DFT results

According to PBEsol, ScInGa2O6 (R3) (-1.5% biaxial strain in the (0001) plane) (remark: doubtful) has a directional harmonic mean hole mass ⟨1/mh*⟩⁻¹ of 2.049 m_0. According to r²SCAN, rhombohedral Li₂TaSbO₆ (R3̄, rhombohedral) has a directional harmonic mean hole mass ⟨1/mh*⟩⁻¹ of 2.175 m_0. According to RPBE, Al5P4Sb (I-4) has a directional harmonic mean hole mass ⟨1/mh*⟩⁻¹ of 0.339 m_0. At the PBEsol level, monoclinic GaAlO₃ (Cm, monoclinic) (ε_biax = -0.8% in the (100) plane) shows a directional harmonic mean hole mass ⟨1/mh*⟩⁻¹ of 3.528 m_0, an energy difference ΔE with respect to the unstrained lattice of 1.195 meV/atom and a mean in-plane stress σ∥ (positive = tensile) of -2.196 GPa.